compound; symmetry; system; theory; remark; result
HfF4 bulk phase; C2/c; etch reaction HfF4(s) + 2 CH3CN(g) → HfF4(CH3CN)2(g); HSE06-D3(BJ)//r2SCAN+rVV10; only r2SCAN+rVV10 has a lab check's verdict; total reaction energy per atom removed 1.13 eV
4H-silicon carbide; P63mc; carbon interstitial adjacent to an interstitial fluorine atom, 4H polytype, charge -2, Cs symmetry, atom: the defect's F, with 4 Si and 6 C as neighbours; r2SCAN meta-GGA; further local modes may be missing; "highest local vibrational mode (LVM) frequency with only this atom allowed to move 486 1/cm; single-atom vibrational frequency along the axis of intermediate stiffness with all other atoms frozen 442 1/cm; single-atom vibrational frequency in the softest direction with all other atoms frozen 377 1/cm"
CpRu(CO)2Et* → CpRu(CO)2(CHCH3)* + H* on Ru(0001) with 3.1 C2H5 per nm² preadsorbed; -; slab cell with a surface area of 1.59 nm²; optB88-vdW//rev-vdW-DF2; "the same calculation in rev-vdW-DF2 missed its lab check on clean surfaces' barriers; the barrier may be too high, as the path starts above the reactants' lowest state; any barrier to entering the layer is left out"; transition-state energy relative to the gas-phase reactant -2.06 eV
reaction of cyclopentadienylzirconium trichloride (ZrCpCl3*) with AlCl2* to ZrCpCl2* + AlCl3* on Al-terminated D0_23 ZrAl3(110); -; -; RPBE//rev-vdW-DF2; this method puts whole depositions too far uphill; ΔrE for separately adsorbed species -0.57 eV
α-cristobalite SiO2(101) surface with 4.9 single silanol groups per nm²; -; "band of the bend of CH bonded to two C and Ru (mixed with the C-C stretch of CH bonded to two C and Ru; the 3rd highest in wavenumber of 5 such; 2 modes per cell) at the reacting site before the step O-Ru(C5H5)* + H2O → O-Ru(OH)* + CpH (earlier: RuCp2 binds at O-H and loses Cp as CpH), 1.6 nm² per periodic cell"; DFT (PBEsol); not checked against measurements; IR intensity per cell with the field normal to the surface 0.2 km/mol
hafnon (hafnium silicate); -; silicon-site aluminum adjacent to oxygen-site fluorine, charge +1, spin 1/2, about C1 symmetry, nucleus: O with 1 Si at 1.63 Å and 2 Hf at 2.11 to 2.31 Å, 2.76 Å from the atom with the most spin; PBEsol on HSE06 geometries; -; "a_iso(¹⁷O) -2.44 MHz; anisotropic ¹⁷O hyperfine coupling constant b (A∥ = a + 2b) -7.31 MHz; electric quadrupole interaction constant eQV_zz/h of O-17 2.27 MHz; Voronoi spin population of the atom 0.045 electrons"
Si dangling bond with two C back-bonds and one N back-bond near the nitridated SiO2/4H-SiC(11-20) interface; -; 0.6 Å into the 4H-SiC from interface 1, total charge 0, reaction: Si-H + NH3 → Si-NH2 + H2; HISS; "one path at one site in one model; the bonds that change differ from those named; not checked against measurements"; energy of the activated complex (ref. charge-neutral passivated site alone and free NH3) 1.79 eV
alpha-aluminum oxide; R-3c; aluminum-site calcium adjacent to an interstitial hydrogen atom, charge +1, spin 1/2, about C1 symmetry, nucleus: Al with 6 O at 1.79 to 2.24 Å, 2.24 Å from the atom with the most spin; DD-PBE0 on HSE06 geometries; the isotropic part lacks core polarization; "isotropic component of the aluminum-27 hyperfine interaction -23.4 MHz; axial part b of the aluminum-27 hyperfine interaction (A∥ = A_iso + 2b) 0.44 MHz"